Simulation summary

formula, symmetry, system, theory, remark, result, measured
pyrite-type SiP2, Pa-3, -, PBEsol, -, ΔEf -0.21 eV/atom, -
W3Nb3Al2C4, P3m1, -, SevenNet-l3i5 (machine-learned potential), without LO-TO splitting, highest phonon wavenumber at q = 0 (without LO–TO splitting) 633 cm^-1, -
PdCd3, Pm-3m, under uniaxial strain of +3% in the [001] direction, PBEsol, -, min. optical phonon freq. at Γ (imag. as negative) 88.30 cm^-1, -
Li2Cu, R3m, -, PBE, -, average volume per atom 14.2 A^3/atom, -
BC2N, P2221, -1.6% (010) biaxial strain, PBE0, -, theoretical VBM–CBM gap 4.13 eV, unstrained BC2N (phase not stated): band gap 2.0 eV
In2GaAlN4, Pm, -, LDA, -, hole conductivity effective mass (directional harmonic mean) 0.300 m0, -
ZrGeH3, Cmcm, -, PBE, -, average volume per atom 10.4 A^3/atom, -
ordered Ge0.2Si0.8C, P3m1, lattice fixed to that of SnSi4C5, GFN1-xTB (tight binding), -, theoretical VBM–CBM gap 2.26 eV, -
Cs2PtAuH6, Fm-3m, -, PBE, -, ΔEf -0.17 eV/atom, -
Ta2O5 (tantalum pentoxide), Cmmm, +2% biaxial (100) strain at constant perpendicular cell length, optB88-vdW, -, ΔE vs. the undeformed cell 19.15 meV atom⁻¹; half-trace of the in-plane stress tensor (compression negative) 10.44 GPa, -
scheelite-type strontium tungstate, -, external pressure of 10 GPa, rVV10, doubtful, effective mass of electrons 3.98 m0, -
Hf2Zr3N5, C2/m, -, PET-OMat-S (machine-learned potential), -, ΔEf -1.82 eV/atom, -
Ni2CuAg, F-43m, -, PBEsol, -, ΔEf 0.23 eV/atom, -
titanium dioxide-II, -, under uniaxial strain of -3% in the [010] direction, SevenNet-0 (machine-learned potential), -, ΔE vs. the undeformed cell 5.081 meV atom⁻¹; longitudinal stress in uniaxial tension (+) or compression (−) -5.239 GPa, -
CdSb4, P21/c, -, SCAN, -, theoretical VBM–CBM gap 0.00 eV, -
BaSrTi2Se6, P4/mmm, at 8 GPa, LDA, doubtful, density of states within about 0.2 eV of the Fermi energy 0.311 states/eV per atom, -